We ran a calculation of effective masses (r2SCAN on HSE06's structure, without spin-orbit coupling) on hafnium pyroarsenate [P6_3/m] and found that its energy separation between the CBM and the opposite-spin conduction band edge is 0.00 eV, its interband spacing to the next-higher band at the electron band edge is 1.11 eV, its minimum energy spacing between the highest and second-highest valence bands near the band edge is 0.00 eV, its effective hole mass m_h* along the direction of smallest mass is 4.55 mₑ, its maximum eigenvalue of the hole effective-mass tensor is 9.09 mₑ and its absolute VBM offset between spin channels is 0.00 eV.
We ran a calculation of effective masses (r2SCAN on HSE06's structure, without spin-orbit coupling) on Hf2N2O [P1] and found that its energy separation between the CBM and the opposite-spin conduction band edge is 0.00 eV, its interband spacing to the next-higher band at the electron band edge is 0.76 eV, its minimum energy spacing between the highest and second-highest valence bands near the band edge is 0.16 eV, its effective hole mass m_h* along the direction of smallest mass is 1.27 mₑ, its maximum eigenvalue of the hole effective-mass tensor is 6.13 mₑ and its absolute VBM offset between spin channels is 0.00 eV.